Calculated properties

Within r²SCAN, the orthorhombic Cs2AgVS4 (0 1 0) surface [Fddd, no. 70] (10.5 Å thick layer) is found to have a CBM depth below vacuum of 3.85 eV.
Within r2SCAN+D3(BJ), neutral antisite molybdenum on the rhenium sublattice (next to 6 S) in monoclinic MoReS3Se [Cm, no. 8] (24 atoms/cell) (remark: doubtful: the average over energy may be far from the value at the Fermi level itself, and can even change the other way) is found to have a DOS near EF (about ±0.4 eV) of 0.414 states/eV per atom.
cubic Ir2Si [Fm-3m, no. 225] was studied in PET-OMAD-S (machine-learned potential), where its volume per atom equals 14.5 Å3/atom.
The (010) surface of MnIr5 [Cmmm] (17.0 Å film) was studied in GGA-PBEsol, where its average nearest-neighbor distance equals 2.619 angstrom, its extent of the slab's atomic coordinates along the surface normal equals 14.92 angstrom and its shortest interatomic contact equals 2.559 angstrom.
rhombohedral NaLa2FeO6 [R-3, no. 148] was studied in GGA-PBEsol, where its calculated widest DOS gap near the Fermi level EF equals 0.814 eV and its calculated energy separation between the highest filled and lowest empty states equals 0.814 eV.
Ti2Ta2C3 [C2/m] was studied in PET-OMAD-S (machine-learned potential) (remark: without LO-TO splitting), where its ω_max(Γ) equals 706 cm-1.
Ca3PtAl3Sn2 [P-62m] was studied in GGA-PBEsol, where its c33 equals 119.9 GPa, its c44 equals 62.18 GPa, its Poisson's ratio (Voigt–Reuss–Hill average) equals 0.235, its longitudinal wave speed cL in a polycrystal equals 4.806 km s⁻¹, its isotropic aggregate VS equals 2.828 km s⁻¹ and its Debye temperature ΘD from the average sound velocity equals 333.0 K.
rhombohedral Rh2ZnSn4 [R-3m, no. 166] was studied in PET-OMat-S (machine-learned potential), where its volume per atom equals 21.6 Å3/atom.
Within HSE06, Ag2Cu2TeO6 [C2/m] (remark: not the ground state) is found to have a calculated bandgap of 2.17 eV.
Within r²SCAN, a mercury-on-aluminum substitution (5-fold site) in andalusite (Al2SiO5) (1 out of 8) is found to have a calculated widest DOS gap near the Fermi level EF of 3.286 eV and a calculated energy separation between the highest filled and lowest empty states of 0.675 eV. As measured, undoped Al2SiO5 (andalusite, Pnnm) has a band gap of 9.2 eV (300 K, normal-incidence specular reflectance).
Within GGA-PBEsol, the cubic SnSSe (0 0 1) surface [F-43m, no. 216] (10.6 Å thick layer) is found to have a VBM depth below vacuum of 5.71 eV.
tetragonal YTi3Pd12 [P4/mmm, no. 123] was studied in r²SCAN, where its DOS near EF (about ±0.4 eV) equals 0.212 states/eV per atom.
monoclinic RbNaZnS2 [C2/c, no. 15] was studied in HSE06, where its calculated bandgap equals 3.43 eV.
Within HSE06, the rhombohedral CsAcS2 (11-20) surface [R-3m, no. 166] (11.1 Å thick layer) is found to have an average nearest-neighbor distance of 3.052 angstrom, an extent of the slab's atomic coordinates along the surface normal of 9.294 angstrom and a shortest interatomic contact of 2.841 angstrom.
the rhombohedral KBiSeTe (11-20) surface [R3m, no. 160] (8.7 Å thick layer) was studied in HSE06, where its VBM depth below vacuum equals 4.93 eV.
The (10-11) surface of Mn3Ge [P63/mmc] (12.0 Å film) was studied in HSE06, where its magnetization M equals 2.61 μ_B/atom.
Within r²SCAN, neutral antisite tantalum on the iridium sublattice (site 1 of 2) in tetragonal TaWIr6 [P4/mmm, no. 123] (32 atoms/cell) is found to have a mean radial displacement of the defect's first coordination shell (positive outward) of 0.018 angstrom and a largest displacement of a host atom of 0.063 angstrom.
the tetragonal KCuFCl2 (1 0 0) surface [I4/mcm, no. 140] (13.9 Å thick layer) was studied in GGA-PBEsol, where its DOS near EF (about ±0.2 eV) equals 0.227 states/eV per atom.
Within OFR2, a manganese-on-cobalt substitution in tetragonal CoPdP [P4/nmm, no. 129] (1 out of 8) is found to have a DOS near EF (about ±0.4 eV) of 0.399 states/eV per atom.
Within GAM, an arsenic-on-oxygen substitution (site 2 of 2) in orthorhombic NaHgPO4 [Cmcm, no. 63] (1 out of 16) (remark: doubtful: it includes the strain energy of another functional's geometry) is found to have a substitution energy E_sub of 4.29 eV.
An iron-on-cobalt substitution (next to 5 Co, 2 Nb and 6 Ti) in monoclinic Ti5NbCo6 [C2/m, no. 12] (1 out of 12) was studied in r²SCAN, where its DOS near EF (about ±0.4 eV) equals 0.839 states/eV per atom.
Within r²SCAN, a cadmium-on-palladium substitution in tetragonal Pt5Pd [P4/mmm, no. 123] (1 out of 4) is found to have a DOS near EF (about ±0.4 eV) of 1.395 states/eV per atom.
the orthorhombic Ca2SnO4 (1 0 0) surface [Pbam, no. 55] (14.3 Å thick layer) was studied in r2SCAN+rVV10, where its VBM depth below vacuum equals 5.82 eV.
Within GGA-PBEsol, neutral antisite chromium on the nitrogen sublattice (site 1 of 2) in monoclinic CrWN2 [Cm, no. 8] (32 atoms/cell) is found to have a DOS near EF (about ±0.4 eV) of 0.521 states/eV per atom, a spin polarization near EF of 3.42 %, a net spin magnetization integrated over the cell of 2.556 μB and a highest spin moment of any atom of 1.793 μB.
An antimony-on-silicon substitution in ilmenite-type ZnSiO3 (1 out of 8) was studied in HSE06, where its lattice parameter along the a axis equals 4.840 angstrom, its cell length c equals 13.86 angstrom, its mean distance between the dopant and its 6 nearest neighbours equals 2.073 angstrom and its relative change in volume per atom equals 4.460 %.
Within GGA-PBEsol, the orthorhombic In2TeMoO8 (0 1 0) surface [Cmmm, no. 65] (3.5 Å thick layer) is found to have a surface energy per unit area of 0.68 J m-2.
Within r2SCAN+D3(BJ)+SOC, a neutral rhodium vacancy (site 2 of 4) in orthorhombic Ir3Rh5 [Pmm2, no. 25] (32 atoms/cell) is found to have a DOS near EF (about ±0.4 eV) of 1.152 states/eV per atom.
monoclinic Ga2BP3 [Cm, no. 8] was studied in GGA-PBEsol, where its volume per atom equals 16.9 Å3/atom.
Sr3CaO4 [Pm-3m] was studied in rigid-ion Morse (force field), where its modulus of rigidity (Hill average) equals 45.56 GPa, its Young's modulus (Voigt–Reuss–Hill average) equals 115.5 GPa, its c11 equals 186.3 GPa, its c12 equals 31.48 GPa, its c44 equals 31.47 GPa and its Poisson's ratio (Voigt–Reuss–Hill average) equals 0.268.
the orthorhombic Ba2CdSb2 (1 0 0) surface [Cmc2_1, no. 36] (7.3 Å thick layer) was studied in r²SCAN, where its CBM depth below vacuum equals 2.98 eV.
The (11-20) surface of Rh3NiGa2 [P-3m1] (4.2 Å film) was studied in r²SCAN, where its magnetization M equals 0.33 μ_B/atom.
orthorhombic Sc2Se3 [Fddd, no. 70] was studied in r²SCAN, where its calculated widest DOS gap near the Fermi level EF equals 0.993 eV and its calculated energy separation between the highest filled and lowest empty states equals 0.993 eV. When it is measured, the band gap is 2.13 eV.